DFT results

B3LYP-D4/C-PCM with no outer waters run on aqueous-phase [Sn(H3SiO4)(OH)3(H2O)2], distorted octahedral, singlet, ligand bound by 1 O, protonated at O ×3; ligand, in any protonation state: silicate finished: Sn–O(ligand) distance = 2.033 angstrom, shortest Sn–OH bond length = 2.017 angstrom, maximum Sn–OH bond distance = 2.046 angstrom, tin–water bond length = 2.277 angstrom